DFT results

We ran hybrid DFT (HSE06) on the S–H complex (S_N–H_i) in GaN (gallium mononitride) (in its lowest form at each charge) (remark: the pair may not be bound; not checked against measurements) and found that its change in formation energy at a hydrostatic volume change of -1.5% (charge +2, Fermi level at the valence band top) is 325 meV, its change in formation energy at a hydrostatic volume change of +1.5% (charge +2, Fermi level at the valence band top) is -317 meV, its change in formation energy at -2% biaxial strain in the (001) plane (charge +2, Fermi level at the valence band top) is 734 meV, its change in formation energy at +2% biaxial strain in the (001) plane (charge +2, Fermi level at the valence band top) is -443 meV, its change in formation energy at -1% strain under uniaxial stress along [100] in the most favourable orientation (charge +2, Fermi level at the valence band top) is 179 meV and its change in formation energy at +1% strain under uniaxial stress along [100] in the most favourable orientation (charge +2, Fermi level at the valence band top) is -82 meV. When the Al–vacancy complex (Al_Si–V_Si) in Si (elemental silicon) (in its lowest form at each charge) is calculated with hybrid DFT (HSE06) (remark: the spin is unsure), the change in formation energy at a hydrostatic volume change of -1.5% (charge -1, Fermi level at the valence band top) is -203 meV, the change in formation energy at a hydrostatic volume change of +1.5% (charge -1, Fermi level at the valence band top) is 160 meV, the change in formation energy at -2% biaxial strain in the (001) plane in the most favourable orientation (charge -1, Fermi level at the valence band top) is -488 meV, the change in formation energy at -1% strain under uniaxial stress along [110] in the most favourable orientation (charge -1, Fermi level at the valence band top) is -217 meV and the change in formation energy at +1% strain under uniaxial stress along [110] in the most favourable orientation (charge -1, Fermi level at the valence band top) is -34 meV. When Al on Si's site next to vanadium (V, which isn't a vacancy) on Si's site in 4H-SiC in P63mc (in its lowest form at each charge) is calculated with hybrid DFT (HSE06) (remark: not checked against measurements), the change in formation energy at a hydrostatic volume change of -1.5% (charge 0) is 116 meV, the change in formation energy at a hydrostatic volume change of +1.5% (charge 0) is -114 meV, the change in formation energy at -2% biaxial strain in the (001) plane (charge 0) is 332 meV, the change in formation energy at +2% biaxial strain in the (001) plane (charge 0) is -362 meV, the change in formation energy at -1% strain under uniaxial stress along [100] in the most favourable orientation (charge 0) is 62 meV and the change in formation energy at +1% strain under uniaxial stress along [100] in the most favourable orientation (charge 0) is -79 meV. We ran hybrid DFT (HSE06) on the Ge–Ti complex (Ge_Al–Ti_Al) in AlN (aluminium nitride) (in its lowest form at each charge) (remark: the pair may not be bound; not checked against measurements) and found that its change in formation energy at a hydrostatic volume change of -1.5% (charge +2, Fermi level at the valence band top) is 77 meV, its change in formation energy at a hydrostatic volume change of +1.5% (charge +2, Fermi level at the valence band top) is -73 meV, its change in formation energy at -2% biaxial strain in the (001) plane (charge +2, Fermi level at the valence band top) is -150 meV, its change in formation energy at +2% biaxial strain in the (001) plane (charge +2, Fermi level at the valence band top) is 159 meV, its change in formation energy at -1% strain under uniaxial stress along [100] in the most favourable orientation (charge +2, Fermi level at the valence band top) is -42 meV and its change in formation energy at +1% strain under uniaxial stress along [100] in the most favourable orientation (charge +2, Fermi level at the valence band top) is 26 meV. We ran hybrid DFT (HSE06) on a Sc atom occupying an Y lattice site (Sc_Y) in cubic yttrium sesquioxide (in its lowest form at each charge) (remark: the supercell may bias an open shell's anisotropy; not checked against measurements) and found that its change in formation energy at a hydrostatic volume change of -1.5% (charge +1, Fermi level at the valence band top) is -86 meV, its change in formation energy at a hydrostatic volume change of +1.5% (charge +1, Fermi level at the valence band top) is 79 meV, its change in formation energy at -2% biaxial strain in the (001) plane in the most favourable orientation (charge +1, Fermi level at the valence band top) is -197 meV, its change in formation energy at -1% strain under uniaxial stress along [110] in the most favourable orientation (charge +1, Fermi level at the valence band top) is -46 meV and its change in formation energy at +1% strain under uniaxial stress along [110] in the most favourable orientation (charge +1, Fermi level at the valence band top) is 10 meV. When Si on Hf's site next to interstitial H in HfSiO4 in I41/amd (in its lowest form at each charge) is calculated with hybrid DFT (HSE06) (remark: not checked against measurements), the change in formation energy at a hydrostatic volume change of -1.5% (charge -1, Fermi level at the valence band top) is 190 meV, the change in formation energy at a hydrostatic volume change of +1.5% (charge -1, Fermi level at the valence band top) is -206 meV, the change in formation energy at -2% biaxial strain in the (001) plane (charge -1, Fermi level at the valence band top) is 312 meV, the change in formation energy at +2% biaxial strain in the (001) plane (charge -1, Fermi level at the valence band top) is -506 meV, the change in formation energy at -1% strain under uniaxial stress along [100] in the most favourable orientation (charge -1, Fermi level at the valence band top) is 53 meV and the change in formation energy at +1% strain under uniaxial stress along [100] in the most favourable orientation (charge -1, Fermi level at the valence band top) is -123 meV. We ran hybrid DFT (HSE06) on the Hf–vacancy complex (Hf_Si–V_N) in β-trisilicon tetranitride (in its lowest form at each charge) (remark: not checked against measurements) and found that its change in formation energy at a hydrostatic volume change of -1.5% (charge -1, Fermi level at the valence band top) is 204 meV, its change in formation energy at a hydrostatic volume change of +1.5% (charge -1, Fermi level at the valence band top) is -214 meV, its change in formation energy at -2% biaxial strain in the (001) plane (charge -1, Fermi level at the valence band top) is 383 meV, its change in formation energy at +2% biaxial strain in the (001) plane (charge -1, Fermi level at the valence band top) is -547 meV, its change in formation energy at -1% strain under uniaxial stress along [100] in the most favourable orientation (charge -1, Fermi level at the valence band top) is 27 meV and its change in formation energy at +1% strain under uniaxial stress along [100] in the most favourable orientation (charge -1, Fermi level at the valence band top) is -147 meV. When the Ti–Y complex (Ti_Zr–Y_Zr) in monoclinic zirconium(IV) oxide in #14 (in its lowest form at each charge) is calculated with hybrid DFT (HSE06) (remark: not checked against measurements), the change in formation energy at a hydrostatic volume change of -1.5% (charge -1, Fermi level at the valence band top) is 45 meV, the change in formation energy at a hydrostatic volume change of +1.5% (charge -1, Fermi level at the valence band top) is -39 meV, the change in formation energy at -2% biaxial strain in the (001) plane (charge -1, Fermi level at the valence band top) is 43 meV, the change in formation energy at +2% biaxial strain in the (001) plane (charge -1, Fermi level at the valence band top) is -42 meV, the change in formation energy at -1% strain under uniaxial stress along [100] (charge -1, Fermi level at the valence band top) is 43 meV and the change in formation energy at +1% strain under uniaxial stress along [100] (charge -1, Fermi level at the valence band top) is -42 meV.